DFT results

pristine Ir(111), Hf atom (bonded to 3 N and C, and to 2 Ir of the surface) of intact adsorbed HfCp(NMe2)3, coverage 0.98 per nm² | r2SCAN+rVV10 (remark: partly dissociated, with a bond stretched by over 18%) | shortest Hf–N bond length: 2.09 angstrom | longest Hf–N bond length: 2.30 angstrom | interatomic distance between bonded Hf and C atoms: 2.83 angstrom | closest Hf–Ir contact distance to the surface: 2.60 angstrom | maximum Hf–Ir bond distance to the substrate: 2.76 angstrom | z coordinate relative to the highest non-hydrogen atom of the slab without adsorbate: 2.3 angstrom
Ru(0001), with a full layer of H in fcc hollows, Hf atom (in C16H41HfN4, which has no bond to the surface; bonded to 4 N) of reacted Hf(NEt2)4 (turned into C16H41HfN4 (with H from the slab, with no bond to the surface)), coverage 0.63 per nm² | r2SCAN+rVV10 (remark: other products may be lower) | shortest Hf–N bond length: 2.00 angstrom | longest Hf–N bond length: 2.31 angstrom | z coordinate relative to the highest non-hydrogen atom of the slab without adsorbate: 4.9 angstrom